First-principles data

As measured, Ni3Si (Pm-3m) has a band gap of 0 eV (metallic, no gap). We ran r2SCAN on Ni3Si (Pm-3m) and found that its calculated band gap is 0.00 eV.
When Ti7Sn3O20 (Cmmm) is calculated with r2SCAN, the calculated band gap is 2.11 eV.